Computed values

Q: What does PET-MAD-S 1.6 (machine-learned potential) give for TaMo3As4 in Cmc21 (+2.25% shear strain between [001] and [010])?
A: The strain energy is 2.993 meV per atom and the shear stress τ is 2.454 GPa.